Calculations on a Mn dopant on a Mo site (site 2 of 3) in Mo6NbTi in P4/mmm (1 in 24) with GAM yield a mean density of states in a window of roughly ±0.4 eV centred on E_F of 0.684 states/eV per atom.

Calculations on Sb2Si3S9 in P63/m with DSH yield a calculated E_g of 3.25 eV.

Calculations on a Bi dopant on a Hf site in MoNb4HfN6 in R3 (1 in 4) with HSE06 yield a substitutional energy of 8.58 eV.

Calculations on fluorite-type NiSi2 (311) (14.6 Å film) with r2SCAN+rVV10 yield a surface energy per unit area of 1.62 J m-2.

With HISS, we obtain for Bi2Sr3S4Te2 in R-3m a calculated widest band gap in the vicinity of the Fermi level of 1.756 eV and a calculated energy gap between occupied and unoccupied states of 1.756 eV.

With HSE06, we obtain for Cu3Au (100) in I4/mmm (5.6 Å film) a calculated E_g of 0.00 eV. As measured, bulk Cu3Au (Fm-3m) has a band gap of 0 eV (a metal, no gap).

Calculations on a neutral Ir vacancy in Ir3La8Te4Se in R-3m (32-atom cell, from the pure elements) with r2SCAN yield a formation enthalpy of 1.92 eV.

With HSE12, we obtain for Cr6N2AsP in I-42m a calculated E_g of 0.00 eV.

Calculations on a neutral Mg antisite on the Zr site (site 2 of 2) in Zr3MgN in Pmmm (30-atom cell, from the pure elements) with r2SCAN+D3(BJ)-ATM yield a formation enthalpy of 1.22 eV.

With PET-OMat-S (machine-learned potential), we obtain for MnScGe in I4/mmm (remark: without LO-TO splitting) a highest optical phonon frequency at Γ of 273 cm^-1.

With r2SCAN, we obtain for a Mn dopant on a Cr site in CrScO4 in I4_1/amd (1 in 6) a mean density of states in a window of roughly ±0.4 eV centred on E_F of 0.275 states/eV per atom and a maximum site-projected spin moment of 1.571 μ_B.

With AK13, we obtain for WMo3S3Se5 in Pm a calculated widest band gap in the vicinity of the Fermi level of 0.975 eV and a calculated energy gap between occupied and unoccupied states of 0.975 eV.